Calculated properties

crystal  space group  system  method  calculated energy band gap [eV]
C6H14N4O6  P21/c  +3% biaxial strain in the (100) plane  SG4  3.12
MgRuAl  Amm2  on the lattice of MgRuGa  r2SCAN+D3(BJ)-ATM  0.00
SrAuAs  P-6m2  at 1.5 GPa  DFT (r2SCAN)  0.00
Tl2Se  P-3m1  -  hybrid DFT (HSE06)  0.00